According to r2SCAN, TiMoCr4 (space group F-43m, cubic) has a volume of 13.1 Å³/atom.
At the r2SCAN level, La4MgPt (space group F-43m, cubic) shows a states at the Fermi level of 0.98 per eV per atom.